DFT results

| Crystal | Space group | Method | Remark | Net moment [μB/atom] |
|---|---|---|---|---|
| melilite-type O7Si2Sr2Zn | - | r2SCAN | - | 0.00 |
| Pd7Se2 | P21/c | r2SCAN+rVV10 | - | 0.00 |
| tetragonal Mo3Ta5 | P4/mmm | r2SCAN | - | 0.00 |
| triclinic Cu3O8V2 | P-1 | PBE0 | the magnetic order is undecided | 0.00 |